Calculated properties

Task: estimate the hybrid DFT (HSE06) result for RbIrS2 [P-3m1].
Answer: computed minimum vertical band gap 2.534 eV and reciprocal of the direction-averaged inverse hole effective mass 0.924 m_0

Task: estimate the r2SCAN+rVV10 result for Ti2NbV2Fe [C2/m] (-1.5% biaxial strain in the (100) plane).
Answer: average volume per atom 14.7 Å³ per atom

Q: What does DD-PBE0 give for InAlO3 [R3m] (uniaxial [11-20] strain of +1%)?
A: The computed band-gap energy is 4.56 eV.

Task: estimate the SevenNet-l3i5 (machine-learned potential) result for ZrAgIn [P63/mmc].
Answer: lowest zone-center optical phonon frequency (negative if imaginary) 55.33 cm⁻¹

Task: estimate the PET-OMAD-S (machine-learned potential) result for PbTe [P63/mmc].
Answer: modulus of rigidity (Hill average) 14.06 GPa, Young's modulus (Voigt–Reuss–Hill average) 37.39 GPa, elastic stiffness coefficient c11 40.63 GPa, elastic stiffness coefficient c12 30.52 GPa, elastic stiffness coefficient c13 32.39 GPa and elastic stiffness coefficient c33 69.98 GPa
Experiment gives PbTe (Fm-3m) a shear modulus of 21.1 GPa (300 K, ultrasonic pulse-echo) and a Young's modulus of 54.1 GPa (300 K, from measured sound speeds, ultrasonic pulse-echo).

Task: estimate the DFT (r2SCAN) result for CsZnSb [P63/mmc] (remark: doubtful).
Answer: electron band mass 0.07 m_0

Q: What does HISS give for RuIn3 [P42/mnm]?
A: The computed minimum vertical band gap is 1.186 eV.

Q: What does DFT (LDA) give for TaPSe [Immm]?
A: The computed band-gap energy is 0.00 eV.